Simulation summary

r²SCAN with semicore states run on amorphous In-Ga-Zn oxide (In:Ga:Zn = 1:1:2), O atom (bonded to 2 In, 1 Ga and 2 Zn at 2.05 to 2.32 Å), defect-free, quenched sample 6 (remark: such values missed their lab check; a learned potential made the glass) finished: ¹⁷O quadrupolar coupling constant C_Q = 2.61 MHz
DFT (r2SCAN) run on amorphous-phase InGaZnO4, O atom (bonded to 2 In and 1 Zn; to 3 In and 1 Zn without the defect; 3.54 Å from the defect) at interstitial H (charge +1; as a hydroxyl; nearest metals Zn at 2.4 Å, Ga at 2.5 Å, In at 2.8 Å, In at 2.9 Å and Zn at 2.9 Å) (remark: such values missed their lab check; a learned potential made the glass; includes a lasting rearrangement of the glass) finished: ¹⁷O quadrupolar coupling constant C_Q = 2.02 MHz, ηQ = 0.64